Calculated properties

Calculations on TiHf2SiGe (Pmc21) with PET-OMat-S (machine-learned potential) yield a B_0 of 139 GPa.